HgCdMg2Te4 (space group No. 156)
functional: r2SCAN
remark: without LO-TO splitting
highest Γ-point phonon frequency: 266 cm-1

titanium diselenide (TiSe2) (space group No. 166)
functional: optB88-vdW
remark: without LO-TO splitting
highest Γ-point phonon frequency: 283 cm-1